Simulation summary

Within PBE+D3(BJ), CdSnO3 (space group R32) (remark: doubtful: it includes the strain energy of another functional's geometry) is found to have an energy of formation of -1.34 eV/atom.
Within GGA-PBEsol, MgZnBi4O12 (space group Pm) is found to have a density of 7.724 g/cm³, a mean distance to the nearest neighbour of 2.085 Å, a lattice constant a of 5.344 Å, a lattice constant b of 7.854 Å, a lattice constant c of 5.724 Å and a β of the conventional cell of 90.17 °.
Within SevenNet-0 (machine-learned potential), W2MoSi6 (space group Immm) is found to have a shear modulus (Hill average) of 61.08 GPa, a Young's modulus (Hill average) of 167.4 GPa, a Poisson's ratio (Hill average) of 0.371, a longitudinal speed of sound in a polycrystal of 5.904 km/s, a transverse speed of sound in a polycrystal of 2.677 km/s and an elastic Debye temperature of 375.7 K.
Within GGA-PBE, the (11-20) surface of YAlN2 (space group R3m) (5.1 Å film) is found to have a calculated band gap of 0.95 eV.
Within GGA-PBE, defect chalcopyrite ZnAl2Se4 is found to have a lattice constant a of 5.629 Å and a lattice constant c of 10.98 Å. In experiments on ZnAl2Se4 (I-4), a = 5.503, c = 10.9 Å (defect chalcopyrite, 298 K).
rock-salt TiN (space group Fm-3m) was studied in GGA-PBE, where its energy of formation equals -1.74 eV/atom. In experiments on it, the formation enthalpy is -334 kJ/mol, or -1.73 eV/atom.
Within PET-OMAD-S (machine-learned potential), a (010)-oriented surface of Pt2AuAg (space group C2/m) (4.2 Å slab) is found to have a surface energy of 1.82 J/m2.
A neutral vacancy on the Sb sublattice (VSb) in ordered AlAs0.5Sb0.5 (space group R3m) (28 atoms per supercell, pure elements as reference) was studied in GGA-PBE, where its defect formation energy equals 2.91 eV.
Within vdW-DF2, the (11-20) surface of Al5P2As3 (space group R3m) (6.0 Å film) is found to have an electron affinity of 4.86 eV.
Within GGA-PBE, a (110)-oriented surface of L10-ordered MnGa (15.3 Å slab) is found to have a mean distance to the nearest neighbour of 2.632 Å, a distance between the film's outermost nuclei of 13.84 Å and a shortest distance between two atoms of 2.606 Å.
Al substituting for Ga (site 3 of 4) in Ga6As5Sb (space group R3) (1 in 12) was studied in GGA-PBEsol, where its lattice constant a equals 7.006 Å, its lattice constant c equals 20.01 Å, its mean distance from the doped site to its 4 nearest neighbours equals 2.490 Å and its change in volume per atom equals 0.109 %.
Ni substituting for Cu in MgCuAs (space group P4/nmm) (1 in 8) was studied in DFT-LDA (remark: doubtful), where its density of states within about 0.4 eV of the Fermi level equals 0.171 states/eV per atom.